First-principles data

non-crystalline In–Ga–Zn oxide with [In]:[Ga]:[Zn] = 2:1:2, O atom (bonded to 2 In and 2 Ga; 3.69 Å from the defect) at an O vacancy (charge 0; the missing O was bonded to 1 In, 1 Ga and 1 Zn; nearest metals Zn at 1.7 Å, In at 1.8 Å, Ga at 2.4 Å, Zn at 2.9 Å and In at 3.2 Å)
functional: HSE06 on r²SCAN geometries
remark: such values missed their lab check; a learned potential made the glass; the sign means little, as η is near 1
quadrupole coupling C_Q of ¹⁷O: -2.54 MHz

amorphous SiO2 with 4.1 OH/nm², reaction O-H* + Ru(EtCp)2 → O-Ru(EtCp)* + EtCpH (Ru(EtCp)2 = bis(ethylcyclopentadienyl)ruthenium) at a full inhibitor layer of trimethoxy(propyl)silane (bound by Si(nPr)(OMe)3 + H* → SiC5H13O2* + CH4O; 2.8 per nm²), surface cell area 1.45 nm²
functional: HSE06-D3(BJ)//r²SCAN+rVV10
remark: not checked against measurements; from a constrained structure, not a true saddle; one patch of a glass that a learned potential made; the slab has a lower form
transition-state energy (relative to the separated reactants): 6.43 eV
activation barrier (from the adsorbed state): 7.09 eV

Σ3 (77-5)//(-1 -1 11) asymmetric [1-10] tilt boundary of a rock-salt MgO bicrystal
functional: DFT-HSE06
remark: not checked against measurements; a lower structure may exist
work of separation: 1.62 J/m²

reaction Mo(EtCp)2* → Mo(cyclo[C(CHCH3)CHCHCHCH])(EtCp)* + H* on Mo(110)
functional: r²SCAN+rVV10//rev-vdW-DF2
remark: the same calculation in rev-vdW-DF2 missed its lab check
activation barrier from the adsorbed reactant: 0.57 eV

Ag2 cluster adsorbed on clean TaC(100), most stable structure that is 3D or stands on the surface
functional: r²SCAN+rVV10
shortest Ag-Ag distance within the cluster: 2.54 Å
shortest distance to a surface C atom: 2.16 Å
net Bader charge on the cluster: -0.20 e
net Hirshfeld spin moment on the cluster: 0.0 μB
adhesion energy against the free cluster frozen in this shape (positive if bound): 1.76 eV

monoclinic HfO2 [P21/c], Al on Hf's site, charge +1, spin 1, about C1 symmetry, nucleus: Al with 6 O at 1.84 to 2.10 Å, part of the defect, 2.1 Å from the atom with the most spin
functional: r²SCAN on HSE06 geometries
remark: a lower, rearranged state exists; the isotropic part lacks core polarization
isotropic ²⁷Al hyperfine coupling a: -7.53 MHz
axial ²⁷Al hyperfine coupling b (A∥ = a + 2b): 0.32 MHz

monoclinic ZrO2, Os_Zr, net magnetization 2 μB (q = +2), 3 μB (q = +1)
functional: DFT-HSE06
remark: a lower electronic state was found; the carrier changes its orbital on the way; such barriers missed their lab check, and real ones can be far lower
Marcus capture barrier (electron capture at charge +2): 1.00 eV

Si(100)-(2×1), with one NH2 and one H on each dimer, and every NH2 on the same side of the row, etch step (*Si)2(*SiH)Si(NH2) + HF(g) + H2O(g) → (*Si)2SiF(NH2) + *SiH2 + H2O(g) (HF breaking the Si-Si dimer bond, with H2O as the proton's relay), 1.18 nm² cell
functional: transition-state theory on rev-vdW-DF2//r²SCAN+rVV10
remark: r2SCAN+rVV10 missed its lab check on barriers
log10 of the rate constant of crossing the barrier in s⁻¹ (from the adsorbed state, 25 °C): -17.7
log10 of the rate constant of crossing the barrier in s⁻¹ (from the adsorbed state, 250 °C): -4.8
log10 of the rate constant of crossing the barrier in s⁻¹ (from the adsorbed state, 600 °C): 2.0

interstitial Ru atom in amorphous hydrogenated silicon carbonitride, a-SiCN:H, containing 21 at.% H, charge -1, Fermi level at the gap centre, ⟨lowest-energy site⟩ averaged over the simulation cells
functional: PBEsol on r²SCAN geometries
remark: not checked against measurements; the glass is a bond-switching model; the guest binds to a flaw of the glass in some cells; the glass settled further in some cells; this method may prefer other sites
solution energy (against bulk Ru): 1.00 eV
solution energy (against a free Ru atom): -6.76 eV

gaseous TaI⁻, quartet, anion of: tantalum monoiodide
functional: ωB97X-D3(BJ)
Ta-I distance: 2.757 Å

wurtzite AlN [P6_3mc], (Si_Al–V_Al) defect complex, q = -2
functional: DFT-r2SCAN
Bader charge of N (one atom 3.2 Å from the defect's centre): -2.39 e
Bader charge of Al (mean over 2 atoms 3.4 Å from the defect's centre): 2.40 e
Bader charge of N (one atom 3.5 Å from the defect's centre): -2.32 e
Bader charge of Al (one atom 4.0 Å from the defect's centre): 2.39 e
Bader charge of Al (mean over 3 atoms 4.1 Å from the defect's centre): 2.40 e
Bader charge of Al (one atom 4.6 Å from the defect's centre): 2.40 e

bare W(100), one impact of a neutral 15 eV He atom, incident along the normal, on a line that passes 1.45 Å from W at the top and 1.35 Å from W 1.5 Å below the top, slab at 0 K, at the moment of the greatest force on the projectile
functional: r²SCAN molecular dynamics
remark: one trajectory, not a mean
force on the projectile: 30.0 eV/Å
distance from the projectile to the nearest W atom: 1.22 Å
depth of the projectile (below the host's highest atom, negative above it): 2.31 Å
kinetic energy of the projectile: 1.58 eV